Calculated properties

With PBEsol+DMFT, we obtain for a (010) film of Ca2MnO4 (about 14 Å thick (on the ordered crystal's own axes)) a long-time d-shell moment in the paramagnet (maximum over sites) of 3.012 μ_B and a largest instantaneous d-electron local moment of 3.206 μ_B.